Calculated properties

LiAg3I4 (lithium silver iodide) (space group I-42m), neutral silver vacancy (site 2 of 2), 32-atom simulation cell, with respect to the elemental phases | r²SCAN+D3(BJ)-ATM+SOC (remark: doubtful: it includes the strain energy of another functional's geometry) | formation energy 0.83 eV
Rb2CdF4 (space group I4/mmm), (001) surface, 13.8 Å film | r²SCAN+rVV10 | electron affinity 1.38 eV